First-principles data

We ran DFT (PBEsol) on vanadium substituting for tantalum in Ta2Pd3 (#139) (substituted fraction x = 1/10) and found that its density of states within about 0.4 eV of the Fermi level is 0.711 states/eV per atom. When gallium substituting for germanium (Ga(Ge)) (site 2 of 3) in Ti3Nb3Ge4 (#5) (substituted fraction x = 1/12) is calculated with hybrid DFT (HSE06), the density of states within about 0.4 eV of the Fermi level is 0.315 states/eV per atom. When Pb substituting for Sn in Pd9Sn2Bi (P4/mmm) (1 in 4) is calculated with hybrid DFT (HSE06), the density of states within about 0.4 eV of the Fermi level is 0.266 states/eV per atom. When neutral antisite silicon on the cobalt sublattice (Si(Co)) in Co3Al3Si (#166) (28-atom supercell) is calculated with DFT (r2SCAN), the density of states within about 0.4 eV of the Fermi level is 0.408 states/eV per atom, the spin polarisation near the Fermi level is 3.26 %, the net spin moment of the cell is 4.33 μB and the largest spin moment on one atom is 0.571 μB. When germanium substituting for tin (Ge(Sn)) (site 2 of 3) in AuCu2Sn3 (#164) (substituted fraction x = 1/18) is calculated with hybrid DFT (HSE06), the density of states within about 0.4 eV of the Fermi level is 0.267 states/eV per atom. When silver substituting for strontium (Ag(Sr)) (site 1 of 2) in SrAuP (#187) (substituted fraction x = 1/12) is calculated with r2SCAN+SOC, the density of states within about 0.4 eV of the Fermi level is 0.131 states/eV per atom. We ran DFT (r2SCAN) on a neutral aluminum interstitial (Al(i)) in LaMn2Al2C (#123) (24-atom supercell) (remark: doubtful: the cell may not be fully relaxed) and found that its density of states within about 0.4 eV of the Fermi level is 0.463 states/eV per atom, its spin polarisation near the Fermi level is -3.88 %, its net spin moment of the cell is 9.145 μB and its largest spin moment on one atom is 2.271 μB. When ordered ScTe0.5Se0.5 (#187) is calculated with MS-PBEl, the density of states within about 0.4 eV of the Fermi level is 0.681 states/eV per atom.